{"compound": "monoclinic cobalt nickel hydride (CoNi4H)", "space_group": "P2/m", "method": "r²SCAN", "largest atomic magnetic moment [μ_B]": 2.04, "magnetization [T]": 0.88, "unsigned degree of spin polarisation at E_F [%]": 70, "ferromagnetic stabilization energy relative to the lowest competing magnetic order [meV per magnetic atom]": 6}
{"compound": "trigonal barium ruthenium oxide (BaRu2O6)", "space_group": "P-31m", "method": "r²SCAN", "largest atomic magnetic moment [μ_B]": 1.38, "magnetization [T]": 0.00, "ferromagnetic stabilization energy relative to the lowest competing magnetic order [meV per magnetic atom]": -254}